First-principles data

Calculations on the (100) AlAg₇ surface (I4/mmm) (8.1 Å film) with hybrid DFT (HSE06) yield an electron work function of 4.30 eV.
Calculations on ordered Cs₃PSe₂.₅S₀.₅ (Cm) with DFT (r2SCAN) yield an enthalpy of mixing ΔH_mix from the R3m end members Cs₃PS₃ and Cs₃PSe₃ of 0.843 meV per atom.
With DFT-PBEsol, we obtain for a (110) film of Ir2CoZn (about 8 Å thick) a lattice parameter a of 3.808 Å, a cell length b of 7.121 Å, a ⟨dNN⟩ of 2.511 Å and a vertical distance between the top and bottom atoms of 5.990 Å.
Calculations on VSnGe (P3212) with DFT (r2SCAN) yield a crystallographic density Dx of 7.810 g/cc, a ⟨dNN⟩ of 2.741 Å, a lattice parameter a of 5.043 Å, a c of 7.016 Å, a mean nearest-neighbour (NN) distance of germanium for a coordination number of 10 of 2.846 Å and a mean nearest-neighbour (NN) distance of tin for a coordination number of 10 of 2.855 Å.
Calculations on AlAg₄Au (Cmmm) with hybrid DFT (HSE06) yield a DOS within ~0.2 eV of EF of 0.234 states/eV per atom.
With hybrid DFT (HSE06), we obtain for the (100) W₈V surface (I4/mmm) (9.4 Å film) (remark: doubtful: it includes the strain energy of another functional's geometry) a specific surface energy of 4.53 J/m².
Calculations on Ti₂BN (Cmcm) with TASK yield a theoretical energy gap of 0.00 eV.
With MS0, we obtain for the (001) PbFCl-type NdSF surface (6.8 Å film) (remark: doubtful: it includes the strain energy of another functional's geometry) a specific surface energy of 0.48 J/m².
With DFT-PBEsol, we obtain for rhombohedral FeBiO₃ a theoretical widest DOS gap near the Fermi level EF of 0.847 eV and a theoretical energy gap between occupied and unoccupied states of 0.847 eV.
With HSEsol, we obtain for the (010) surface of Cd4HgSe2Te3 (R3m) (6.7 Å film) (remark: doubtful: it includes the strain energy of another functional's geometry) a specific surface energy of 0.29 J/m².
Calculations on the (001) Sn₂Ti₂Sc₂N surface (I4/mmm) (7.4 Å film) with r2SCAN+rVV10 (remark: doubtful: it includes the strain energy of another functional's geometry) yield a specific surface energy of 0.88 J/m².
Calculations on the (11-20) surface of Mo4GaGeC2 (P-6m2) (7.7 Å film) with DFT (r2SCAN) yield a specific surface energy of 2.16 J/m².
Calculations on As substituting for O (site 3 of 3) in thortveitite-type In₂Si₂O₇ (1 in 28) with hybrid DFT (HSE06) yield a theoretical widest DOS gap near the Fermi level EF of 1.973 eV, a theoretical energy gap between occupied and unoccupied states of 1.973 eV, a total spin moment per cell of 1 Bohr magnetons and a maximum local spin moment of 0.380 Bohr magnetons.
Calculations on the (110) Cu₃Ag₇ surface (P4mm) (6.0 Å film) with r2SCAN+SOC (remark: doubtful: it includes the strain energy of another functional's geometry) yield a specific surface energy of 1.14 J/m².
With DFT-PBEsol, we obtain for AlCrTiC (P6̄m2) a formation energy of -0.49 eV per atom.
With SevenNet-0 (machine-learned potential), we obtain for a neutral O self-interstitial in GaNaGeO₄ (I4̄) (35-atom cell, from the pure elements) a formation energy E_f of 1.61 eV.
Calculations on Rh₆IrFe₂ (C2/m) with CHGNet 0.3.0 (machine-learned potential) yield an average volume per atom of 13.9 Å3/atom.
With DFT (r2SCAN), we obtain for Ag9Cu (P4/m) an average volume per atom of 16.7 Å3/atom.
With DFT-PBEsol, we obtain for Au substituting for Cu in delafossite CuYO₂ (R3̄m) (1 in 7) a substitutional energy of 0.59 eV.
Calculations on the neutral O interstitial in VInCaF₆ (P312) (27-atom cell) with hybrid DFT (HSE06) yield a total spin moment per cell of 4 Bohr magnetons.
Calculations on Al₈Cu₂Ni₂W₃Ru (Fmmm) with DFT-PBEsol (remark: doubtful: the cell and its end members may not have kept one structure) yield an enthalpy of mixing ΔH_mix from the Pmmm end members Ru₂NiCuAl₄ and W₂NiCuAl₄ of 46.71 meV per atom.
Calculations on K substituting for Sr in tetragonal TiSrO₃ (1 in 8) with hybrid DFT (HSE06) yield a substitutional energy of 5.43 eV.
Calculations on SnZr₃Se₆Te₂ (P1) with mBEEF yield a theoretical energy gap of 0.00 eV.
Calculations on Zn substituting for Cd (site 2 of 2) in BiAlCd₂O₆ (R3) (1 in 8) with r2SCAN+D3(BJ)-ATM yield a substitutional energy of -0.13 eV.
Calculations on a neutral Zn vacancy (site 1 of 2) in CdZn2O3 (P21) (24-atom cell) with DFT (r2SCAN) yield a total spin moment per cell of 2 Bohr magnetons and a maximum local spin moment of 0.367 Bohr magnetons.
With DFT (r2SCAN), we obtain for Ga substituting for Ge (next to 4 Cu and 4 V) in Cu₂VZrGe₄ (P4mm) (1 in 16) a lattice parameter a of 3.696 Å, a c of 8.902 Å, an average distance from the dopant site to its 8 nearest neighbors of 2.599 Å and a per-atom volume change ΔV/V0 of -0.095 %.
With DFT (r2SCAN), we obtain for the (100) AlTaY surface (P4/nmm) (10.1 Å film) a specific surface energy of 1.71 J/m².
With DFT (r2SCAN), we obtain for In substituting for Zn in Na2ZnSnTe4 (I-4) (1 in 4) a lattice parameter a of 7.224 Å, a c of 11.28 Å, an average distance from the dopant site to its 4 nearest neighbors of 2.807 Å and a per-atom volume change ΔV/V0 of 2.510 %.
Calculations on Ta substituting for Y in Y₂CuGeBi (P6₃/mmc) (1 in 12) with hybrid DFT (HSE06) yield a DOS within ~0.4 eV of EF of 0.259 states/eV per atom.
With DFT-PBEsol, we obtain for ZrHf₂C₂N (P3̄m1) a DOS within ~0.2 eV of EF of 0.165 states/eV per atom, a G_Hill of 192.4 GPa, a Young's modulus E in the Hill approximation of 460.6 GPa, an elastic modulus C11 of 507.4 GPa, an elastic modulus C12 of 124.6 GPa and an elastic modulus C13 of 131.3 GPa.
Calculations on Co₃Sc₆As₂P (C2) with SevenNet-0 (machine-learned potential) yield a transverse acoustic velocity vT in polycrystalline form of 2.298 km/s and a Debye temperature from elastic constants of 298.7 K.
With DFT (r2SCAN), we obtain for a (100) film of MgMnGe (about 8 Å thick, with Ga for the outermost Mg) a magnetic moment of 0.99 Bohr magnetons per atom.